Simulation summary

[r2SCAN+rVV10] La2O2Te in P-3m1: density = 6.49 g cm⁻³, E_coh per atom = 6.56 eV/atom
[r2SCAN] RhBe3 in I4/mmm: density = 5.69 g cm⁻³, energy above the convex hull of competing phases = 52 meV/atom, E_coh per atom = 4.65 eV/atom, DOS at E_F = 0.30 per eV per atom
[r2SCAN+rVV10] LiIrS2 in R-3m: density = 6.89 g cm⁻³, E_coh per atom = 4.66 eV/atom
[r2SCAN] K3Cu3P2 (potassium copper phosphide) in R-3m: density = 3.32 g cm⁻³, energy above the convex hull of competing phases = -48 meV/atom, E_coh per atom = 3.04 eV/atom
[r2SCAN] CsBrF2 in P4/mmm: density = 3.91 g cm⁻³, energy above the convex hull of competing phases = 19 meV/atom, E_coh per atom = 2.81 eV/atom
[r2SCAN] B2 thorium monoselenide: density = 10.50 g cm⁻³, energy above the convex hull of competing phases = 165 meV/atom, E_coh per atom = 5.79 eV/atom, DOS at E_F = 0.41 per eV per atom [measured: ThSe (NaCl type, Fm-3m): density = 10.2 g/cm³ (X-ray density, X-ray diffraction)]
[r2SCAN] CsRb2KW2O8 in P-3m1: density = 4.75 g cm⁻³, E_coh per atom = 5.35 eV/atom
[r2SCAN] Ti-Ru-Rh-In compound TiRuRhIn in P4/nmm: density = 9.90 g cm⁻³, energy above the convex hull of competing phases = -2 meV/atom, E_coh per atom = 5.38 eV/atom, DOS at E_F = 0.14 per eV per atom
[r2SCAN] LuAgS2 in Pnma: density = 6.64 g cm⁻³, energy above the convex hull of competing phases = -12 meV/atom, E_coh per atom = 4.79 eV/atom
[r2SCAN] rock-salt indium(II) selenide in Fm-3m: density = 6.39 g cm⁻³, E_coh per atom = 3.01 eV/atom, DOS at E_F = 0.511 per eV per atom [measured: InSe (phase not stated): density = 5.55 g/cm³]
[r2SCAN] CuBC4N4 (copper(I) tetracyanoborate) in P-43m: density = 1.90 g cm⁻³, energy above the convex hull of competing phases = 492 meV/atom, E_coh per atom = 5.76 eV/atom [measured: density = 1.849 g/cm³ (from X-ray cell)]
[r2SCAN+rVV10] ThCBr in C2/m: density = 7.66 g cm⁻³, energy above the convex hull of competing phases = -86 meV/atom, E_coh per atom = 6.44 eV/atom, DOS at E_F = 0.38 per eV per atom
[r2SCAN] Li-Y compound Li9Y in R-3m, non-spin-polarized: density = 1.08 g cm⁻³, E_coh per atom = 1.77 eV/atom, DOS at E_F = 0.536 per eV per atom
[r2SCAN] phe-beryllium phosphorus nitride: density = 3.25 g cm⁻³, energy above the convex hull of competing phases = -111 meV/atom, E_coh per atom = 5.10 eV/atom
[r2SCAN] ScCrC2 (scandium chromium carbide) in Pmmn: density = 4.87 g cm⁻³, energy above the convex hull of competing phases = 20 meV/atom, E_coh per atom = 6.05 eV/atom, DOS at E_F = 0.18 per eV per atom
[r2SCAN] LaScS2 (lanthanum scandium sulfide) in R-3m: density = 4.81 g cm⁻³, energy above the convex hull of competing phases = 42 meV/atom, DOS at E_F = 0.45 per eV per atom
[r2SCAN] RbPd5TlTe2 (rubidium palladium thallium telluride) in P4/mmm: density = 8.72 g cm⁻³, energy above the convex hull of competing phases = -28 meV/atom, E_coh per atom = 3.61 eV/atom, DOS at E_F = 0.34 per eV per atom
[r2SCAN] rock-salt strontium monotelluride in Fm-3m: density = 4.74 g cm⁻³, E_coh per atom = 4.07 eV/atom [measured: density = 4.83 g/cm³ (rock-salt), cohesive energy = 660 kJ/mol, or 3.42 eV per atom (heats of formation)]
[r2SCAN+rVV10] LaThTe in I4/mmm: density = 8.86 g cm⁻³, E_coh per atom = 5.44 eV/atom, DOS at E_F = 0.604 per eV per atom
[r2SCAN] Na5LuMo4O16 in I41/a: density = 4.27 g cm⁻³, energy above the convex hull of competing phases = -5 meV/atom, E_coh per atom = 5.40 eV/atom
[r2SCAN] Ba2CdPtO4 (barium cadmium platinum oxide) in P4/mmm: density = 8.01 g cm⁻³, energy above the convex hull of competing phases = 159 meV/atom, E_coh per atom = 4.62 eV/atom, DOS at E_F = 0.05 per eV per atom
[r2SCAN+rVV10] Cu2ZnGeTe4 in I-4: density = 6.02 g cm⁻³, energy above the convex hull of competing phases = 9 meV/atom, E_coh per atom = 3.21 eV/atom, DOS at E_F = 0.01 per eV per atom [measured: Cu2ZnGeTe4 (stannite, I-42m): density = 6.067 g/cm³ (300 K, X-ray)]
[r2SCAN+rVV10] Cs-Na-Bi compound Cs4NaBi2 in R-3m: density = 4.65 g cm⁻³, energy above the convex hull of competing phases = 25 meV/atom, E_coh per atom = 1.85 eV/atom
[r2SCAN] Sr3Sc2O5Cl2 in I4/mmm: density = 4.19 g cm⁻³, energy above the convex hull of competing phases = -2 meV/atom, E_coh per atom = 5.89 eV/atom
[PBEsol] Li-Al compound LiAl3 in P63/mmc: density = 2.27 g cm⁻³, DOS at E_F = 0.34 per eV per atom
[r2SCAN+rVV10] cubic CsSnI3 in Pm-3m: density = 4.51 g cm⁻³, energy above the convex hull of competing phases = 27 meV/atom, E_coh per atom = 2.76 eV/atom
[PBEsol] LaAuSb2 (lanthanum gold antimonide) in P4/nmm: density = 9.51 g cm⁻³, DOS at E_F = 0.35 per eV per atom
[r2SCAN] NiPtAl2 in Fm-3m: density = 9.71 g cm⁻³, energy above the convex hull of competing phases = 40 meV/atom, E_coh per atom = 5.23 eV/atom, DOS at E_F = 0.37 per eV per atom
[r2SCAN+rVV10] Sr3PN in Pm-3m: density = 4.02 g cm⁻³, energy above the convex hull of competing phases = 61 meV/atom, E_coh per atom = 3.86 eV/atom
[r2SCAN] CdH (cadmium(I) hydride) in F-43m: density = 6.41 g cm⁻³, E_coh per atom = 1.18 eV/atom, DOS at E_F = 0.427 per eV per atom
[r2SCAN] BaMnAsF in P4/nmm: density = 5.44 g cm⁻³, energy above the convex hull of competing phases = -36 meV/atom, E_coh per atom = 4.48 eV/atom
[r2SCAN] W-Re-Al compound W2Re2Al11 in P-1: density = 7.46 g cm⁻³, E_coh per atom = 4.92 eV/atom, DOS at E_F = 0.343 per eV per atom